Computed values

With HSE, we obtain for a substitutional tungsten impurity at the hafnium site paired with a substitutional barium impurity at the hafnium site (W_Hf–Ba_Hf) in baddeleyite-type hafnium oxide (remark: the host may rearrange around Ba_Hf–W_Hf(+2)) a spin magnetic moment in the +2 charge state of 2 Bohr magnetons.